Ti6Sb2O (C2/m) was studied in hybrid DFT (HSE06), where its E_f equals -0.89 eV/atom.
Fe3GeO4 (I-42m) was studied in r²SCAN+rVV10 (remark: not the ground state), where its E_f equals -1.04 eV/atom.
H6FeO3F3 (R3m) was studied in DFT (PBEsol) (remark: not the ground state), where its E_f equals -1.46 eV/atom.
Within DFT (PBEsol), V2CrSi6 (C222) is found to have an E_f of -0.54 eV/atom.
CsCdH3 (Pm-3m) was studied in SevenNet-0 (machine-learned potential), where its E_f equals 0.00 eV/atom.
Within SCAN, Ru3CoNi4 (P4/mmm) (remark: doubtful: it includes the strain energy of another functional's geometry) is found to have an E_f of 0.17 eV/atom.
MgZn2HgSe4 (I-4) was studied in DFT (r2SCAN), where its E_f equals -0.84 eV/atom.
Within r²SCAN+rVV10, Sn2TaTe6 (C2/m) is found to have an E_f of -0.22 eV/atom.